We ran r²SCAN+rVV10 on C12H36I4O6S6Zn in R-3 and found that its formation energy per atom is -0.33 eV per atom.
When AcPt2Pb in Pmma is calculated with DFT-r2SCAN, the formation energy per atom is -0.89 eV per atom.